Computed values

BeHg$_3$S$_4$(110) surface (#121), outermost layer S, subsurface 2 Hg, from the bulk band edges; DFT-HSE06; EA 5.04 eV
Br$_4$K$_2$Pd(100) surface (#123), outermost layer half a layer of K, subsurface 2 Br, from the bulk band edges; DFT-HSE06; EA 3.03 eV
CrLaS$_3$(001) surface (#62), outermost layer S, subsurface La, from the bulk band edges; DFT-HSE06; EA 3.95 eV
double perovskite Ca$_2$NiO$_6$W(010) surface, outermost layer O, subsurface O, from the bulk band edges; r2SCAN+U; EA 3.43 eV
SiO2 (Cc), (110) surface, ending in O over Si, from the bulk band edges; DFT-HSE06; EA 3.20 eV [experiment: SiO2 (phase not stated): electron affinity 0.9 eV]
LiSe$_2$Tb(0001) surface (#166), outermost layer half a layer of Li, subsurface Se, from the bulk band edges; DFT-HSE06 (remark: 4f levels left out); EA 2.62 eV
BrKO$_4$(001) surface (#62), outermost layer O, subsurface O and K, from the bulk band edges; DFT-r2SCAN; EA 4.05 eV
BS$_4$SrY(110) surface (#11), outermost layer B, subsurface half a layer of S and 2 S, from the bulk band edges; DFT-r2SCAN; EA 3.77 eV
AsBeGeP(110) surface (#24), outermost layer P, subsurface BeGe, from the bulk band edges; DFT-HSE06; EA 4.15 eV
C$_{14}$H$_{14}$MnN$_{10}$(100) surface (#14), outermost layer N, subsurface N, N (out of HN) and Mn, from the bulk band edges; DFT-HSE06; EA 5.01 eV
BiInO3 (C2/c), (11-1) surface, ending in O over BiO, from the bulk band edges; DFT-r2SCAN; EA 3.53 eV
BeO$_2$Zn(101) surface (#122), outermost layer half a layer of O, subsurface Zn, from the bulk band edges; DFT-HSE06; EA 2.16 eV
CdI2-type GeI$_2$(0001) surface (#164), outermost layer I, subsurface Ge, from the bulk band edges; r2SCAN+rVV10; EA 3.71 eV
Bi$_2$ClErO$_4$(102) surface (#123), outermost layer O, subsurface O and Bi, from the bulk band edges; DFT-r2SCAN (remark: 4f levels left out); EA 4.11 eV
AgNb$_2$PS$_{10}$(110) surface (#15), outermost layer S, subsurface AgS$_3$, P, Ag and S, from the bulk band edges; DFT-HSE06; EA 3.67 eV
Cu$_9$H$_2$O$_{20}$P$_4$(001) surface (#2), outermost layer O (out of CuO), subsurface CuO, P (out of OP), half a layer of O, half a layer of O, O (out of OP), H, Cu, Cu (out of CuO) and O, from the bulk band edges; DFT-r2SCAN; EA 5.61 eV
Mn$_3$O$_{12}$P$_3$Sr(011) surface (#74), outermost layer half a layer of MnO$_4$, subsurface 2 Mn, from the bulk band edges; r2SCAN+U; EA 5.42 eV
Cu$_3$La$_4$MoO$_{12}$(001) surface (#11), outermost layer O, subsurface La$_2$MoO$_5$, from the bulk band edges; DFT-HSE06; EA 3.50 eV
Cs2HfI6 (Fm-3m), (331) surface, ending in 2 I (out of CsI3) over CsI (out of CsI3) and Hf, from the bulk band edges; r2SCAN+rVV10; EA 3.66 eV
Ca5Si2N6 (C2/m), (11-2) surface, ending in Ca over Ca2N2, from the bulk band edges; DFT-r2SCAN; EA -0.08 eV
As$_2$F$_{12}$Pd(01$\bar{1}$) surface (#2), outermost layer F, subsurface F and F, from the bulk band edges; DFT-HSE06; EA 7.09 eV
MgCoP4O12 (C2/c), (001) surface, ending in O over O and O, from the bulk band edges; r2SCAN+U; EA 4.85 eV
AsRuV(111) surface (#216), outermost layer As, subsurface Ru, from the bulk band edges; DFT-r2SCAN; EA 4.82 eV
Al$_4$O$_9$Sr$_3$(100) surface (#2), outermost layer O, subsurface Sr, from the bulk band edges; DFT-r2SCAN; EA 0.92 eV
Cs2Al2O(PO4)2 (P-1), (001) surface, ending in O over Cs, from the bulk band edges; DFT-r2SCAN; EA 0.96 eV
AsO$_6$SbSr(10$\bar{1}$0) surface (#149), outermost layer 2 O, subsurface As, from the bulk band edges; DFT-r2SCAN; EA 4.99 eV
FeNiO$_5$P(010) surface (#62), outermost layer half a layer of Ni, subsurface O, from the bulk band edges; r2SCAN+U; EA 4.47 eV
Hf$_2$O$_7$Sr$_3$(010) surface (#68), outermost layer O, subsurface Sr, from the bulk band edges; DFT-r2SCAN; EA -0.48 eV
monoclinic AgCNS(10$\bar{1}$) surface, outermost layer half a layer of Ag$_2$N$_2$, subsurface C, from the bulk band edges; DFT-HSE06; EA 2.71 eV
kesterite Cu$_2$MgSe$_4$Sn(001) surface, outermost layer Cu (out of CuSn), subsurface 2 Se, from the bulk band edges; DFT-r2SCAN; EA 5.98 eV
cubic Br$_3$CsGe(310) surface, outermost layer half a layer of Br, subsurface CsGeBr, from the bulk band edges; DFT-HSE06; EA 3.57 eV
Ba$_4$O$_{15}$Sn$_5$Sr(100) surface (#123), outermost layer Sn$_5$O$_{10}$, subsurface Ba$_4$SrO$_5$, from the bulk band edges; DFT-HSE06; EA 3.89 eV